First-principles data

1. La2TaNbO8 (space group C2): r²SCAN shortest Ta–X distance (X in the first shell) 1.869 Å, distance from Ta to its farthest first-shell neighbor 1.936 Å